We ran r²SCAN on KNa2Au3SbP (space group R3m) (remark: without LO-TO splitting) and found that its highest phonon wavenumber at q = 0 (without LO–TO splitting) is 329 cm^-1.
When Al8P4As3Sb (space group P3m1) is calculated with GFN1-xTB (tight binding) (remark: without LO-TO splitting), the highest phonon wavenumber at q = 0 (without LO–TO splitting) is 464 cm^-1.
We ran r²SCAN on Pt3Al (space group Fm-3m) (remark: without LO-TO splitting) and found that its highest phonon wavenumber at q = 0 (without LO–TO splitting) is 201 cm^-1.
When InGaB2N4 (space group Amm2) (uniaxial strain ε = +2.4% along [010]) is calculated with r²SCAN+D3(BJ)-ATM (remark: without LO-TO splitting), the highest phonon wavenumber at q = 0 (without LO–TO splitting) is 938 cm^-1.